| compound | space group | method | ΔH_f [eV atom⁻¹] |
|---|---|---|---|
| TaVN2 | Pmm2 | DFT-PBEsol | -1.30 |